Compound & Symmetry & Case & Theory & D(E) averaged from about 0.4 eV below to about 0.4 eV above EF [states/eV per atom] \\
\hline
Pt9NiSi5 & I-4m2 & neutral vacant Si site (site 1 of 3), 30 atoms per supercell & PBEsol & 0.306 \\